DFT results

ωB97M-V/SMD//B3LYP-D4 with no outer waters predicts that the aqueous conversion of [Ca(C6H5O2)(H2O)5]⁺ (pentagonal bipyramidal, singlet, ligand bound by 1 phenolic O and 1 phenolic OH, protonated at coordinated phenolic O) to [Ca(C6H5O2)(H2O)6]⁺ (dodecahedral, singlet, ligand bound by 1 phenolic O and 1 phenolic OH, protonated at coordinated phenolic O) (balanced by liquid water; ligand, in any protonation state: catecholate) (remark: not checked against measurements) has a ΔG°(25 °C) of 5.3 kJ/mol. PBE0-D3(BJ)/SMD//B3LYP-D4 with no outer waters gives the aqueous conversion of [Sn(HSO4)(SO4)(OH)(H2O)3] (octahedral, singlet, ligand bound by 2 sulfuryl O, protonated at sulfuryl O) to [Sn(HSO4)2(OH)2(H2O)2] (octahedral, singlet, ligand bound by 2 sulfuryl O, protonated at sulfuryl O ×2) (balanced by liquid water; ligand, in any protonation state: sulfate) (remark: not checked against measurements) a ΔG°(25 °C) of 9.4 kJ/mol.